With r2SCAN+U+rVV10, we obtain for CoThCl6 in P2_1/c a net magnetic moment μ of 0.00 μB/atom. Calculations on Mg11V5O16 in R-3m with r2SCAN+U yield a formation energy from the elements of -2.76 eV/atom.